Computed values

* MgPb2S2Se in Immm, orthorhombic, (001) in-plane biaxial strain of -3.6%: SCAN calculated VBM–CBM gap 0.31 eV